Computed values

LDA on r2SCAN+rVV10 geometries gives a free-standing (011) slab of polar orthorhombic (Pca21) HfO<sub>2</sub> with 8 cation layers (polar axis ∥ c, O→N substitution on the (+) face and H⁺ added on the (−) face, 1 each per cell (37 Å²)) (remark: not checked against measurements; the bare film is only metastable) a surface charge-pair formation energy E<sub>f</sub> with respect to the clean film (per pair, NH<sub>3</sub> in, H<sub>2</sub>O out, favorable if negative) of 0.201 eV. r2SCAN on r2SCAN+rVV10 geometries predicts that a free-standing Hf<sub>0.5</sub>Zr<sub>0.5</sub>O<sub>2</sub> slab (parent phase: non-polar orthorhombic Pbcn, orientation: (101), cation layers: 8) (Miller indices referred to a 4.9 × 5.7 × 5.2 Å cell, alternating Hf and Zr planes, 3 H<sub>2</sub>O adsorbed per 41 Å² cell on each surface) (remark: the same calculation in r2SCAN+rVV10 missed its lab check; the bare film is only metastable) has a mean H<sub>2</sub>O uptake energy per molecule, relative to the adsorbate-free film (negative if downhill) of -1.441 eV. LDA on r2SCAN+rVV10 geometries predicts that a free-standing (100) slab of antipolar orthorhombic (Pbca) ZrO<sub>2</sub> with 6 cation layers (orientation given for a 10.1 × 5.3 × 5.1 Å bulk cell, top and bottom each with 1 × (O exchanged for 2 F) per 27 Å²) (remark: not checked against measurements; the bare film is only metastable) has an E<sub>sub</sub> per substitution of 2 F for one O on the pristine slab, using HF and producing H<sub>2</sub>O (negative when energetically favoured) of -2.552 eV. PBEsol on r2SCAN+rVV10 geometries gives a free-standing wurtzite (P6_3mc) ZnO(0001) slab with 6 cation layers (2×2 slab, Cl⁻ on the positive side and H⁺ on the negative side, each at a coverage of 4 per 36 Å²) (remark: not checked against measurements; includes the effect of the field from its faces' net charge; the bare film is only metastable) a HCl adsorption energy per pair of charges placed on the faces, relative to the clean slab (negative if exothermic) of -1.474 eV.